Simulation summary

Task: estimate the HSE06@PBE result for a (110)-oriented surface of Cs2Te3 (Cmc21, #36) (film thickness 20.6 Å).
Answer: theoretical smallest direct gap 1.324 eV

Task: estimate the vdW-DF-cx result for a (110)-oriented surface of IrPt8 (I4/mmm, #139) (film thickness 11.7 Å).
Answer: work function 5.83 eV

Q: What does PET-OMat-S (machine-learned potential) give for a (001)-oriented surface of Ti3Rh2Pt2 (C2/m, #12) (film thickness 18.8 Å)?
A: The surface energy is 1.84 J/m².

Q: What does r2SCAN+rVV10 give for the (10-10) surface of IrNi (R-3m) (5.3 Å film)?
A: The work function is 4.97 eV.